First-principles data

r2SCAN meta-GGA predicts that silver vanadium selenide (AgV₄Se₈) (space group No. 12) has an average Bader volume of Ag of 18.8 Å3, an average Bader volume of V of 10.0 Å3 and an average Bader volume of Se of 27.6 Å3.

r²SCAN+U gives barium zinc iron oxide (Ba₃ZnFe₂O₉) (space group No. 164) an average Bader volume of Ba of 20.1 Å3, an average Bader volume of Zn of 8.4 Å3, an average Bader volume of Fe of 6.8 Å3 and an average Bader volume of O of 11.8 Å3.

r2SCAN meta-GGA gives MgPt₂Al₂ intermetallic (space group No. 59) an average Bader volume of Mg of 5.4 Å3, an average Bader volume of Pt of 31.4 Å3 and an average Bader volume of Al of 7.3 Å3.

r2SCAN meta-GGA gives americium ruthenium oxide (Am₅Ru₂O₁₂) (space group No. 12) an average Bader volume of Am of 17.2 Å3, an average Bader volume of Ru of 10.6 Å3 and an average Bader volume of O of 13.0 Å3.

r2SCAN meta-GGA predicts that Sc₅Ni₂ intermetallic (space group No. 72) has an average Bader volume of Sc of 13.7 Å3 and an average Bader volume of Ni of 33.4 Å3.

r2SCAN meta-GGA gives rubidium calcium mercury fluoride (Rb₃CaHg₂F₉) (space group No. 164) an average Bader volume of Rb of 27.0 Å3, an average Bader volume of Ca of 11.2 Å3, an average Bader volume of Hg of 17.5 Å3 and an average Bader volume of F of 16.4 Å3.

r2SCAN meta-GGA gives Hf2Co3Si4 (space group Cmce) an average Bader volume of Hf of 12.7 Å3, an average Bader volume of Co of 12.7 Å3 and an average Bader volume of Si of 13.4 Å3.

r²SCAN+rVV10 gives cobalt niobium telluride (CoNbTe₂) (space group No. 64) an average Bader volume of Co of 12.4 Å3, an average Bader volume of Nb of 14.7 Å3 and an average Bader volume of Te of 31.9 Å3.

r²SCAN+U gives Sr2Co2O5 (space group Cm) an average Bader volume of Sr of 17.0 Å3, an average Bader volume of Co of 9.3 Å3 and an average Bader volume of O of 14.4 Å3.

r2SCAN meta-GGA gives CaPd₂Al₂ intermetallic (space group No. 129) an average Bader volume of Ca of 13.9 Å3, an average Bader volume of Pd of 30.3 Å3 and an average Bader volume of Al of 9.9 Å3.

r2SCAN meta-GGA gives palladium selenide (Pd₃Se) (space group No. 63) an average Bader volume of Pd of 16.6 Å3 and an average Bader volume of Se of 16.7 Å3.

r2SCAN meta-GGA gives Bi₁₀O₂₄Se₃ (space group No. 5) an average Bader volume of Bi of 19.4 Å3, an average Bader volume of Se of 8.1 Å3 and an average Bader volume of O of 14.8 Å3.

r2SCAN meta-GGA gives CaPd₅Ga₇ intermetallic (space group No. 44) an average Bader volume of Ca of 13.4 Å3, an average Bader volume of Pd of 18.5 Å3 and an average Bader volume of Ga of 15.4 Å3.

r2SCAN meta-GGA predicts that Y2Co3Ga9 (space group Cmcm) has an average Bader volume of Y of 14.8 Å3, an average Bader volume of Co of 14.3 Å3 and an average Bader volume of Ga of 15.9 Å3.

r²SCAN+rVV10 gives europium manganese antimonide (EuMn₂Sb₂) (space group No. 164) an average Bader volume of Eu of 21.6 Å3, an average Bader volume of Mn of 16.9 Å3 and an average Bader volume of Sb of 39.0 Å3.

r2SCAN meta-GGA predicts that silver tantalum oxide (AgTa₂O₆) (space group No. 123) has an average Bader volume of Ag of 16.2 Å3, an average Bader volume of Ta of 9.0 Å3 and an average Bader volume of O of 14.1 Å3.